{"formula": "Hf(NEtMe)4 adsorbed on bare RuO2(110)", "case": "non-dissociative adsorption, θ = 0.85 nm⁻²", "xc": "r2SCAN+rVV10", "remark": "partly dissociated, with a bond stretched by over 18%; the slab's magnetism is unchecked; the slab's magnetism is probably much exaggerated; at best metastable, as a reacted form is lower in r2SCAN+rVV10", "deformation energy of the surface [eV]": 0.94, "deformation energy of the adsorbate [eV]": 3.59, "interaction energy of the deformed adsorbate and surface [eV]": -8.11, "nonlocal dispersion term of the adsorption energy [eV]": -1.45}
{"formula": "missing O atom with N added, near the boundary of amorphous HfO2 on amorphous In2O3", "case": "z = 0.0 Å into amorphous HfO2, with z = 0 at interface 1", "xc": "DFT-HSE06", "remark": "one site in one model; this method missed its lab check", "isotropic N-14 hyperfine coupling of the atom with the most spin (charge state +4) [MHz]": 35.1}
{"formula": "otherwise bare Y2O3(111) slab in the bixbyite structure carrying 6.2 adsorbed HCl per nm²", "case": "reaction HCl(g) → HCl(surface, split or whole), in-plane supercell area: 1.94 nm2", "xc": "RPBE//r2SCAN+rVV10", "remark": "not checked against measurements; a rebuilt layer, which a real surface needn't reach", "mean reaction energy (from zero up to this coverage) [eV]": -1.40, "mean reaction energy (from 4.6 per nm² up to this coverage) [eV]": -0.45}
{"formula": "conversion of adsorbed CCHCHCHCHO and adsorbed oxygen into adsorbed CCHCHCHCO and adsorbed OH on Rh(211)", "xc": "rev-vdW-DF2", "remark": "not checked against measurements", "reaction energy (each species adsorbed separately) [eV]": -0.40}